Simulation summary

formula & symmetry & functional & remark & enthalpy of formation [eV atom⁻¹] \\
\hline
monoclinic ZrHfSe$_4$ & C2/m & PBE & doubtful: it includes the strain energy of another functional's geometry & -1.3 \\
monoclinic GaInN$_2$ & Cm & revPBE & doubtful: it includes the strain energy of another functional's geometry & 0.0 \\